Simulation summary

According to HSE06 on r2SCAN geometries, a Zn atom (bonded to 4 O; 3.47 Å from the defect) at an O vacancy holding two H (charge 0; as two H on metals; the missing O was bonded to 2 In, 1 Ga and 1 Zn; nearest metals Zn at 2.0 Å, Ga at 2.4 Å, In at 2.5 Å, In at 2.5 Å and Ga at 3.3 Å) in low-density amorphous InGaZnO4 (4.75 g/cm³) (remark: such values missed their lab check; a learned potential made the glass) has a C_Q(⁶⁷Zn) of -18.5 MHz.